compound; symmetry; case; functional; result
Na4Fe(P3O9)2·4H2O; #2; -; Boltzmann equation in r2SCAN+U; r2SCAN+U average phonon linewidth-to-frequency ratio at room temperature 47.8 %
Mn7F16; #148; -; Boltzmann equation in r2SCAN+U; r2SCAN+U average phonon linewidth-to-frequency ratio at room temperature 11.4 %
Mg30CoAlO32; #123; -; Boltzmann equation in r2SCAN+U; r2SCAN+U average phonon linewidth-to-frequency ratio at room temperature 0.8 %
TiV2O4; #65; temperature: 300; Boltzmann equation in r2SCAN+U; "r2SCAN+U average phonon linewidth-to-frequency ratio at room temperature 3.4 %; off-diagonal share of the phonon thermal conductivity at room temperature in an r2SCAN+U BTE calculation 2.00 %"
NiTiTeO6; #102; temperature: 300; Boltzmann equation in r2SCAN+U; "r2SCAN+U average phonon linewidth-to-frequency ratio at room temperature 1.2 %; off-diagonal share of the phonon thermal conductivity at room temperature in an r2SCAN+U BTE calculation 2.39 %"
LiLa4NiO8; Cmmm; -; Boltzmann equation in r2SCAN+U; r2SCAN+U average phonon linewidth-to-frequency ratio at room temperature 10.9 %
NiVO4; #15; temperature: 300; Boltzmann equation in r2SCAN+U; "r2SCAN+U average phonon linewidth-to-frequency ratio at room temperature 1.4 %; off-diagonal share of the phonon thermal conductivity at room temperature in an r2SCAN+U BTE calculation 3.00 %"
wolframite-type NiWO4; -; -; Boltzmann equation in r2SCAN+U; r2SCAN+U average phonon linewidth-to-frequency ratio at room temperature 1.6 %
O3-NaVO2; -; temperature: 300; Boltzmann equation in r2SCAN+U; "r2SCAN+U average phonon linewidth-to-frequency ratio at room temperature 2.0 %; off-diagonal share of the phonon thermal conductivity at room temperature in an r2SCAN+U BTE calculation 2.27 %"
Cu2CoSiO5; C2/c; temperature: 300; Boltzmann equation in r2SCAN+U; "r2SCAN+U average phonon linewidth-to-frequency ratio at room temperature 4.5 %; off-diagonal share of the phonon thermal conductivity at room temperature in an r2SCAN+U BTE calculation 24.98 %"
LaMoO3; #62; temperature: 300; Boltzmann equation in r2SCAN+U; "r2SCAN+U average phonon linewidth-to-frequency ratio at room temperature 2.2 %; off-diagonal share of the phonon thermal conductivity at room temperature in an r2SCAN+U BTE calculation 7.12 %"
BaCu3O4; #223; -; Boltzmann equation in r2SCAN+U; r2SCAN+U average phonon linewidth-to-frequency ratio at room temperature 14.2 %
Mg30FeSnO32; #123; -; Boltzmann equation in r2SCAN+U; r2SCAN+U average phonon linewidth-to-frequency ratio at room temperature 1.4 %
wolframite-type MnMoO4; -; -; Boltzmann equation in r2SCAN+U; r2SCAN+U average phonon linewidth-to-frequency ratio at room temperature 2.4 %
CaCu2V2O8; #2; temperature: 300; Boltzmann equation in r2SCAN+U; "r2SCAN+U average phonon linewidth-to-frequency ratio at room temperature 5.4 %; off-diagonal share of the phonon thermal conductivity at room temperature in an r2SCAN+U BTE calculation 30.00 %"
WMoO4; Cmmm; -; Boltzmann equation in r2SCAN+U; r2SCAN+U average phonon linewidth-to-frequency ratio at room temperature 0.9 %
Cu3CdO4; Pm-3n; -; Boltzmann equation in r2SCAN+U; r2SCAN+U average phonon linewidth-to-frequency ratio at room temperature 2.7 %
Bi2NiO6; #136; -; Boltzmann equation in r2SCAN+U; r2SCAN+U average phonon linewidth-to-frequency ratio at room temperature 1.3 %
Ca3MgFe2(CO3)6; #2; -; Boltzmann equation in r2SCAN+U; r2SCAN+U average phonon linewidth-to-frequency ratio at room temperature 2.3 %
NaCu(SO4)F; C2/c; -; Boltzmann equation in r2SCAN+U; r2SCAN+U average phonon linewidth-to-frequency ratio at room temperature 13.3 %
Gd3CuO6; P-1; temperature: 300; Boltzmann equation in r2SCAN+U; "r2SCAN+U average phonon linewidth-to-frequency ratio at room temperature 2.7 %; off-diagonal share of the phonon thermal conductivity at room temperature in an r2SCAN+U BTE calculation 13.45 %"
hollandite-type MnO2; -; temperature: 300; Boltzmann equation in r2SCAN+U; "r2SCAN+U average phonon linewidth-to-frequency ratio at room temperature 0.4 %; off-diagonal share of the phonon thermal conductivity at room temperature in an r2SCAN+U BTE calculation 0.37 %"
Fe2Ti2O7; #2; temperature: 300; Boltzmann equation in r2SCAN+U; "r2SCAN+U average phonon linewidth-to-frequency ratio at room temperature 2.4 %; off-diagonal share of the phonon thermal conductivity at room temperature in an r2SCAN+U BTE calculation 14.00 %"